Computed values

Within r2SCAN+rVV10, the band of the Hf-Cl stretch of Cl bonded to Hf (one mode per cell) at the reacting site before the step O-H* + (O)2HfCl2* → (O)3HfCl* + HCl (earlier: HfCl4 binds at O-H and loses Cl as HCl, then the grafted group loses Cl as HCl to another O-H) on amorphous SiO2 with 4.1 OH/nm² (1.5 nm² cell) (remark: one small patch, and a learned potential made the glass) is found to have a bond length averaged over the stretching bonds of 2.309 Å and a bond-projected interatomic force constant in Cartesian coordinates of 16.2 eV/Å².

The band of the Si-H stretch of SiH bonded to Ge and two Si (one mode per cell) at the reacting site after the step SiH4(g) → SiH3* + H* (at the two atoms of one dimer (bare Si and bare Ge)) on otherwise H-covered Si(001)-2×1 (2.4 nm² cell) was studied in r2SCAN+rVV10 (remark: the product may have lower forms), where its bond length averaged over the stretching bonds equals 1.493 Å and its bond-projected interatomic force constant in Cartesian coordinates equals 16.1 eV/Å².

The band of the N-H stretch of hydrogen-bonded NH bonded to two Si (mixed with the antisymmetric C-H stretch of CH2 bonded to C and Si; the lower in wavenumber of 2 such; 2 modes per cell) at the reacting site after the step N-H* + Si(nPr)Cl3 → N-Si(nPr)Cl2* + HCl on β-Si3N4(0001) with 6.0 NH2 and 6.0 NH per nm² (1.5 nm² cell) was studied in r2SCAN+rVV10 (remark: the product may have lower forms), where its bond length averaged over the stretching bonds equals 1.040 Å, its bond-projected interatomic force constant in Cartesian coordinates equals 30.7 eV/Å², its participation of the named motion in the band equals 48 % and its length of the H···N hydrogen bond equals 1.82 Å.